Computed values

r2SCAN with the coupling to phonons run on WNiB2 (space group Pnma) finished: Sommerfeld constant γ from r2SCAN = 2.59 mJ/(mol K²)
r2SCAN with the coupling to phonons run on perovskite LaPdO3 finished: Sommerfeld constant γ from r2SCAN = 7.51 mJ/(mol K²)
r2SCAN with the coupling to phonons run on Li4ScPd3 (space group Immm) finished: Sommerfeld constant γ from r2SCAN = 7.38 mJ/(mol K²)
r2SCAN with the coupling to phonons run on Ta2Al4C5 (space group R-3m) finished: Sommerfeld constant γ from r2SCAN = 6.73 mJ/(mol K²)